{"formula": "ordered Ga0.5Al0.5Sb", "sg": "P-4m2", "case": "substitutional arsenic impurity at the antimony site, ordered alloy", "xc": "HSE06", "stable dopant charge state q (the only one) [e]": 0.00}
{"formula": "zinc-blende indium antimonide", "case": "substitutional vanadium impurity at the indium site", "xc": "r2SCAN+rVV10 with HSE06 band edges", "remark": "a further charge may be stable; this method missed its lab check", "stable dopant charge state q (the only one) [e]": 0.00}
{"formula": "wurtzite indium nitride", "case": "substitutional scandium impurity at the indium site", "xc": "HSE06", "remark": "this method missed its lab check", "stable dopant charge state q (the only one) [e]": 0.00}
{"formula": "trigonal tellurium", "case": "argon interstitial defect", "xc": "HSE06", "remark": "a lower state may be missing; this method missed its lab check", "stable dopant charge state q (the only one) [e]": 0.00}
{"formula": "ordered In0.25Al0.75As", "sg": "P-43m", "case": "substitutional yttrium impurity at the indium site, ordered alloy", "xc": "DD-RSH-CAM", "stable dopant charge state q (the only one) [e]": 0.00}
{"formula": "ordered ZnSe0.25S0.75", "sg": "P-43m", "case": "substitutional strontium impurity at the zinc site, ordered alloy", "xc": "r2SCAN with HSE06 band edges", "stable dopant charge state q (the only one) [e]": 0.00}
{"formula": "ordered Ga0.25Al0.75P", "sg": "P-43m", "case": "substitutional gadolinium impurity at the gallium site, ordered alloy", "xc": "r2SCAN with HSE06 band edges", "stable dopant charge state q (the only one) [e]": 0.00}
{"formula": "alpha-GeSe", "sg": "Pnma", "case": "Te on Se's site", "xc": "DD-RSH-CAM", "stable dopant charge state q (the only one) [e]": 0.00}
{"formula": "ordered Mg0.25Zn0.75Se", "sg": "P-43m", "case": "substitutional strontium impurity at the zinc site, ordered alloy", "xc": "r2SCAN with HSE06 band edges", "stable dopant charge state q (the only one) [e]": 0.00}
{"formula": "ordered GeSe0.75S0.25", "sg": "P-1", "case": "sodium interstitial defect, ordered alloy", "xc": "DD-RSH-CAM", "remark": "the carriers may be the host's own; a lower state may be missing; a further charge may be stable; this method missed its lab check", "stable dopant charge state q (the only one) [e]": 1}
{"formula": "BiSbTe3", "sg": "P2/m", "case": "Gd on Sb's site, an ordered alloy", "xc": "r2SCAN+rVV10 with HSE06 band edges", "remark": "this method missed its lab check", "stable dopant charge state q (the only one) [e]": 0.00}
{"formula": "luzonite Ga0.75Al0.25As", "case": "substitutional boron impurity at the aluminum site, ordered alloy", "xc": "r2SCAN with HSE06 band edges", "stable dopant charge state q (the only one) [e]": 0.00}